Computed values

According to r²SCAN, CuPd₂Zr (space group Pmmn, #59) has an average volume per atom of 16 A^3/atom.
At the PET-MAD-S 1.6 (machine-learned potential) level, AlIr₂W (space group P4/mmm, #123) shows an average volume per atom of 14 A^3/atom.
According to r²SCAN, SrAsH (space group P2₁/m, #11) has an average volume per atom of 22 A^3/atom.
At the rev-vdW-DF2 level, HfSeTe (space group P2₁/m, #11) shows an average volume per atom of 28 A^3/atom.
According to GGA-PBEsol, ordered SnCd₃Te₀.₅S₀.₅Se₃ (space group Amm2, #38) has an average volume per atom of 23 A^3/atom.
According to r²SCAN, ScInAlN3 (space group C2/c) has an average volume per atom of 11 A^3/atom.
At the HSE level, Zn₂Ag (space group P6₃/mmc, #194) shows an average volume per atom of 16 A^3/atom.
According to PET-OMAD-S (machine-learned potential), ordered In₀.₆Ga₀.₄As₀.₆Sb₀.₄ (space group Imm2, #44) has an average volume per atom of 28 A^3/atom.